When the gas-phase dissociation Pt(MeCp)HMe2⁻ (rearranged) → Pt(MeCp)HMe + CH3⁻ is calculated with ωB97M-V//ωB97X-D3(BJ) (remark: not checked against measurements), the 0 K dissociation energy is 2.38 eV.
We ran ωB97M-V//ωB97X-D3(BJ) on the gas-phase dissociation Cu(allyl)⁻ → Cu + allyl⁻ (remark: not checked against measurements) and found that its 0 K dissociation energy is 1.89 eV.
When the gas-phase dissociation TeMe(NiPr2)⁺ → TeMe⁺ + NiPr2 is calculated with ωB97M-V//ωB97X-D3(BJ) (remark: not checked against measurements; the ion is at best metastable), the 0 K dissociation energy is 3.10 eV.
We ran ωB97M-V//ωB97X-D3(BJ) on the gas-phase dissociation NbCl4(OiPr)⁻ → NbCl4⁻ + OiPr (remark: not checked against measurements) and found that its 0 K dissociation energy is 3.53 eV.
We ran ωB97M-V//ωB97X-D3(BJ) on the gas-phase dissociation Zr(GeH3)(NMe2)3⁻ → Zr(NMe2)3⁻ + GeH3 (remark: not checked against measurements) and found that its 0 K dissociation energy is 3.05 eV.
We ran ωB97M-V//ωB97X-D3(BJ) on the gas-phase dissociation Mg(NEtMe)2⁺ → Mg(NEtMe)⁺ (rearranged) + NEtMe (remark: not checked against measurements) and found that its 0 K dissociation energy is 2.62 eV.
When the gas-phase dissociation W(CO)5(SMe2)⁺ → W(CO)5 + Me2S⁺ is calculated with ωB97M-V//ωB97X-D3(BJ) (remark: not checked against measurements; far from the other functionals), the 0 K dissociation energy is 2.98 eV.
We ran ωB97M-V//ωB97X-D3(BJ) on the gas-phase dissociation TaCl4(hfac)⁻ → TaCl3(hfac)⁻ + Cl (hfac: hexafluoroacetylacetonato) (remark: not checked against measurements) and found that its 0 K dissociation energy is 3.83 eV.
When the gas-phase dissociation Te(NH2)(NEt2)⁻ → Te(NH2)⁻ + NEt2 is calculated with ωB97M-V//ωB97X-D3(BJ) (remark: not checked against measurements), the 0 K dissociation energy is 0.55 eV.
When the gas-phase dissociation Mn(iPr-amd)2⁻ → Mn(iPr-amd) + iPr-amd⁻ (iPr-amd: N,N'-diisopropylacetamidinato) is calculated with ωB97M-V//ωB97X-D3(BJ) (remark: not checked against measurements; the ion is at best metastable), the 0 K dissociation energy is 1.64 eV.
We ran ωB97M-V//ωB97X-D3(BJ) on loss of CO⁺ from gaseous Fe(CO)4(PF3)⁺ to leave neutral Fe(CO)3(PF3) (remark: not checked against measurements; the double hybrid and the other functionals disagree; a ground state's spin is unsure) and found that its 0 K dissociation energy is 8.21 eV.
We ran ωB97M-V//ωB97X-D3(BJ) on the gas-phase dissociation Co(C2Me2)(CO)2(NO)⁺ → Co(CO)2(NO) + MeC≡CMe⁺ (C2Me2: 2-butyne) (remark: not checked against measurements; spin-contaminated) and found that its 0 K dissociation energy is 3.48 eV.
When the gas-phase dissociation SbCl2(NEtMe)⁺ → SbCl(NEtMe) + Cl⁺ is calculated with ωB97M-V//ωB97X-D3(BJ) (remark: not checked against measurements; the ion is at best metastable), the 0 K dissociation energy is 8.46 eV.
We ran ωB97M-V//ωB97X-D3(BJ) on the reaction SeH(NiPr2)⁺(g) → SeH⁺(g) + NiPr2(g) (remark: not checked against measurements; the ion is at best metastable) and found that its 0 K dissociation energy is 4.42 eV.
We ran ωB97M-V//ωB97X-D3(BJ) on the gas-phase dissociation YCl2(NEt2)⁺ → YCl(NEt2)⁺ (rearranged) + Cl (remark: not checked against measurements) and found that its 0 K dissociation energy is 3.32 eV.
We ran ωB97M-V//ωB97X-D3(BJ) on the gas-phase dissociation SiCl3(iPr-amd)⁺ → SiCl3 + iPr-amd⁺ (rearranged) (iPr-amd: N,N'-diisopropylacetamidinato) (remark: not checked against measurements) and found that its 0 K dissociation energy is 1.62 eV.
When the gas-phase dissociation SbH2(OSiMe3)⁻ → SbH2 + OSiMe3⁻ is calculated with ωB97M-V//ωB97X-D3(BJ) (remark: not checked against measurements), the 0 K dissociation energy is 0.79 eV.
When the gas-phase dissociation Ti(OMe)4(AsH3)⁺ (in loosely held pieces) → Ti(OMe)3(AsH3)⁺ + OCH3 is calculated with ωB97M-V//ωB97X-D3(BJ) (remark: not checked against measurements), the 0 K dissociation energy is 2.14 eV.
We ran ωB97M-V//ωB97X-D3(BJ) on the gas-phase dissociation W(CO)5(thf)⁻ (in loosely held pieces) → W(CO)4(thf)⁻ + CO (thf: tetrahydrofuran) (remark: not checked against measurements) and found that its 0 K dissociation energy is 1.61 eV.